Computed values

crystal & space group & functional & remark & energy of mixing from LiAuBr2 and NaAuBr2 in the R-3m structure [meV/atom] \\
\hline
Na$_{3}$LiAu$_{4}$Br$_{8}$ & R$\bar{3}$m & hybrid DFT (HSE06) & doubtful: it includes the strain energy of another functional's geometry & 4.435 \\